DFT results

crystal & space group & method & largest spin moment on one atom [μB] \\
\hline
GdAuSTe & R-3m & HISS & 7.039 \\